Calculated properties

HSE06 gives an O dangling bond (backed by one Si) with added CH3 near the interface of SiO2 on Si(001) (4.0 Å into the amorphous SiO2 from interface 1) (remark: one site in one model; shallow levels aren't counted; a lower structure may be missing) a stable charge q for EV ≤ EF ≤ EC of Si of 0.00 e.